{"compound": "ZrSeTe", "system": "sheet, +2% uniaxial strain in its plane, at right angles to a shortest lattice vector", "method": "WC", "remark": "doubtful", "WF [eV]": 4.89}
{"compound": "SnCuO2", "system": "sheet", "method": "GGA-PBEsol", "remark": "doubtful", "WF [eV]": 4.91}
{"compound": "HfSnSe2Te2", "system": "sheet, on the lattice of HfTiSe2Te2", "method": "r2SCAN meta-GGA", "remark": "doubtful", "WF [eV]": 5.17}
{"compound": "MoTaS4", "system": "sheet, +0.8% biaxial strain in its plane", "method": "WC", "WF [eV]": 6.08}
{"compound": "ordered Sn0.5Si0.5SSe", "system": "sheet", "method": "DFT-LDA", "remark": "doubtful", "WF [eV]": 5.98}
{"compound": "C", "system": "sheet, +0.5% uniaxial strain in its plane, at right angles to a shortest lattice vector", "method": "DFT-LDA", "WF [eV]": 4.50}
{"compound": "NbO2", "system": "sheet, +1.6% uniaxial strain along a shortest lattice vector, other dimensions held", "method": "r2SCAN meta-GGA", "remark": "doubtful: the cells may differ in a second way, such as a distortion that only some of them made, so their differences needn't come from the stated change", "WF [eV]": 7.12}
{"compound": "MoReSe4", "system": "sheet, -0.75% biaxial strain in its plane", "method": "GGA-PBEsol", "WF [eV]": 4.32}
{"compound": "TaS2", "system": "sheet, -0.75% biaxial strain in its plane", "method": "MS2", "WF [eV]": 6.03}
{"compound": "SnTaSe4", "system": "sheet", "method": "GGA-PBEsol", "WF [eV]": 5.37}
{"compound": "TaZrHfSe6", "system": "sheet, -0.75% biaxial strain in its plane", "method": "GGA-PBE", "WF [eV]": 4.96}
{"compound": "GaNaTe2", "system": "sheet", "method": "r2SCAN meta-GGA", "remark": "doubtful", "WF [eV]": 5.40}
{"compound": "TiSeTe", "system": "sheet, on the lattice of MoSeTe", "method": "HSE06 hybrid DFT", "remark": "doubtful: this k-mesh is coarse for a metal", "WF [eV]": 5.13}
{"compound": "HfTiSe4", "system": "sheet", "method": "GGA-PBE", "WF [eV]": 5.31}
{"compound": "ReMoS4", "system": "sheet, on the lattice of ReMoSe4", "method": "GGA-PBEsol", "WF [eV]": 4.41}
{"compound": "SnZrTe4", "system": "sheet, +2% biaxial strain in its plane", "method": "PBE+rVV10L", "WF [eV]": 5.40}
{"compound": "Ta2PdS3Se3", "system": "sheet, +4.8% uniaxial strain in its plane, at right angles to a shortest lattice vector", "method": "GGA-PBE", "WF [eV]": 5.32}
{"compound": "FeSe", "system": "sheet", "method": "GGA-PBEsol", "remark": "doubtful", "WF [eV]": 4.40}
{"compound": "TaSn3Se8", "system": "sheet, +3% biaxial strain in its plane", "method": "r2SCAN+rVV10", "WF [eV]": 5.87}
{"compound": "HfWS3Se", "system": "sheet, on the lattice of WMoS3Se", "method": "HSE06 hybrid DFT", "remark": "doubtful: this k-mesh is coarse for a metal", "WF [eV]": 6.13}
{"compound": "Sn3NbS8", "system": "sheet, +1% biaxial strain in its plane", "method": "r2SCAN meta-GGA", "WF [eV]": 6.04}
{"compound": "VSn2S6", "system": "sheet, +2% biaxial strain in its plane", "method": "DFT-LDA", "WF [eV]": 6.19}
{"compound": "Cu2MgO3", "system": "sheet", "method": "PBE+D3(BJ)", "remark": "doubtful", "WF [eV]": 4.21}
{"compound": "SnZrSe4", "system": "sheet, on the lattice of ZrSnS4", "method": "WC", "WF [eV]": 5.61}
{"compound": "MnTe", "system": "sheet", "method": "GGA-PBEsol", "remark": "doubtful", "WF [eV]": 4.19}
{"compound": "ordered W0.5Mo0.5O3", "system": "sheet, -2.4% biaxial strain in its plane", "method": "GGA-PBE", "remark": "doubtful", "WF [eV]": 7.86}
{"compound": "Al2ZnS4", "system": "sheet", "method": "PBE+D3(BJ)", "remark": "doubtful", "WF [eV]": 3.19}
{"compound": "MoSeTe", "system": "sheet, +1.5% biaxial strain in its plane", "method": "r2SCAN+rVV10", "WF [eV]": 4.84}
{"compound": "FeLiI4", "system": "sheet", "method": "MS2", "WF [eV]": 5.59}
{"compound": "Cu2Sb2Se5", "system": "sheet, +2% biaxial strain in its plane", "method": "GGA-PBE", "WF [eV]": 5.09}
{"compound": "MgSiS3", "system": "sheet", "method": "GGA-PBE", "remark": "doubtful", "WF [eV]": 6.88}
{"compound": "SnZrSe2Te2", "system": "sheet, +3% biaxial strain in its plane", "method": "GGA-PBE", "remark": "doubtful", "WF [eV]": 5.50}